Si0.5Ge0.5(001)-2×1 (clean), band of the Si-H stretch of SiH3 bonded to Si (the lower in wavenumber of 2 such; one mode per cell) at the reacting site after the step Si2H6(g) → Si2H5* + H* (at the two atoms of one dimer (bare Si and bare Si)), supercell cross-section 2.5 nm² by PBEsol (remark: the product may have lower forms) -> mean bond distance of the stretching bonds 1.511 Å
unsupported 6-cation-layer (100) slab cleaved from ferroelectric o-Hf0.5Zr0.5O2 (Pca21), Ps along c, interleaved Hf and Zr atomic layers, double-sided HCl adsorption, 2 per side per 26 Å² cell by r2SCAN+rVV10 (remark: not checked against measurements; the bare film is only metastable) -> average adsorption energy E_ads per HCl molecule, referenced to the clean slab (negative if favourable) -1.522 eV
SiHCl2 adsorbed on Ni/Si-terminated NiSi(111) precovered with 1.9 Me-amd per nm², 1.54 nm² cell, Me-amd: N,N'-dimethylacetamidinate by optB88-vdW//rev-vdW-DF2 (remark: the same calculation in rev-vdW-DF2 missed its lab check on clean surfaces; the layer rearranges into a higher form than its reference, and a lower one may exist; the search may have missed a lower arrangement of the layer) -> ΔEf (vs. HCl(g), SiH4(g), H2(g)) -2.90 eV
HfO2, O knock-on, monoclinic baddeleyite lattice (a < b < c, β = 99°), single 42.8 eV recoil of an atom with 4-fold Hf coordination, simulation box of 192 atoms at 0 K, initial velocity roughly 3° from [100] and 61° from the vector to a bonded neighbor, along a line passing 1.1 Å from the O atom 2.8 Å in front by r2SCAN molecular dynamics -> ΔE_pot at 314.52 fs (relative to the pristine crystal) 19.35 eV, ΔE_pot at 468.27 fs (relative to the pristine crystal) 14.96 eV
amorphous GaZnO_x (Ga/Zn = 5/1), O atom (neighbours Ga at 1.85 Å (which has 4 O), Ga at 1.87 Å (4 O), Ga at 2.03 Å (4 O); 2.97 Å from the defect) at an O vacancy (charge +2; the missing O was bonded to 3 Ga and 1 Zn; nearest metals Ga at 1.9 Å, Zn at 2.4 Å, Ga at 2.4 Å, Ga at 2.5 Å and Ga at 3.2 Å), broadened by 1 eV, energy scale aligned to the experimental peak of ZnO by r2SCAN with half a core hole (remark: such values missed their lab check; a learned potential made the glass) -> X-ray absorption onset E_onset at the O K edge (0.25 Mb criterion) 532.13 eV, E_centroid (O K-edge XAS, 528–548 eV) 539.40 eV, energy of the 1st of 5 peaks in the oxygen K-edge X-ray absorption spectrum 533.5 eV, hν at the 2nd of 5 O K-edge absorption maxima 535.2 eV, E_peak (O K-edge absorption, peak 3 of 5) 537.3 eV, energy of the 4th of 5 peaks in the oxygen K-edge X-ray absorption spectrum 542.9 eV
4H-SiC (P63mc), Mo on Si's site, 4H polytype, charge +1, spin 1/2, on the quasi-cubic site of Si, about Cs symmetry, nucleus: C with 4 Si at 1.87 to 1.89 Å, 4.37 Å from the atom with the most spin, mean of 2 alike by r2SCAN on HSE06 geometries (remark: in a test radical the isotropic part was over 25% off the all-electron value) -> isotropic HFCC for ¹³C 2.68 MHz, axial component b of the carbon-13 hyperfine tensor (A∥ = a + 2b) 0.38 MHz
amorphous In-Ga oxide (In:Ga = 1:5), O atom (bonded to 3 Ga; 3.29 Å from the defect) at an O vacancy holding one H (charge -1; as H on metal; the missing O was bonded to 3 Ga; nearest metals Ga at 1.8 Å, Ga at 1.8 Å, Ga at 2.0 Å, Ga at 3.3 Å and Ga at 3.6 Å) by r2SCAN (remark: not checked against measurements; a learned potential made the glass; metals trap two of the electrons, and in HSE06 such forms are almost never as stable as charge +1; without the cell's charged background, about 0.2 eV higher per unit of positive charge; with the core hole its sign may differ) -> initial-state ΔBE(O 1s) vs. the O mean in the defect-free film -0.21 eV, defect-induced initial-state shift in the O 1s binding energy of the same atom -0.29 eV
zinc-blende InAs (F-43m, cubic), Sn on the As site, charge state +1, 2 unpaired electrons, free-carrier scattering neglected, defect concentration 1 × 10²⁰ cm⁻³, T = 300 K, RTA by PBEsol (partly with r2SCAN force constants) + T-matrix and Boltzmann transport (remark: the same calculation in r2SCAN missed its lab check on dopants that give free carriers; the defect's scattering is probably a little low; leaves out scattering by the defect's spin or reorientation; rough, as its electronic state depends on the k-points; the host's gap nearly or wholly closes in this functional) -> phonon frequency at 50% cumulative lattice thermal conductivity 0.79 THz, phonon mean free path at 50% cumulative thermal conductivity 320 nm
NiCl2* + H* → NiCl* + HCl* on NiSi2(111) (Si termination, precovered with 7.8 H per nm²), cell cross-section 1.15 nm^2 by RPBE//rev-vdW-DF2 (remark: the layer rearranges into a higher form than its reference, and a lower one may exist) -> transition-state energy relative to that on the clean surface, both referenced to the gas phase 0.64 eV
AlGa3P4 (P-43m, cubic), As interstitial, ordered phase of the alloy by DD-RSH-CAM (remark: the guest may have taken a host atom's site) -> r_min(As–P), charge state q = +3 2.38 Å, r_min(As–P), charge state q = +1 2.32 Å
amorphous multicomponent oxide with In, Ga and Zn cations in a mole ratio of 3:2:1, O atom (bonded to 4 In; 3.43 Å from the defect) at an O vacancy (charge 0; the missing O was bonded to 1 In, 1 Ga and 1 Zn; nearest metals In at 1.8 Å, Ga at 2.5 Å, Zn at 2.6 Å, Zn at 2.7 Å and In at 3.3 Å) by LAK on r2SCAN geometries (remark: such values missed their lab check; a learned potential made the glass; it may ionize in a larger cell) -> ¹⁷O quadrupolar coupling constant C_Q -1.49 MHz
amorphous InGaZnO4 with a low mass density of 5.53 g cm⁻³, metal atom (of those within 4 Å) whose 1s level changes most at interstitial H (charge +1) by LAK ΔSCF on r2SCAN geometries (remark: not checked against measurements; a learned potential made the glass; some sites aren't minima in HSE06; some sites include a lasting rearrangement of the glass) -> Zn 2p XPS BE shift variability between sites where the probed atom is Zn (1 SD, n = 13) 0.25 eV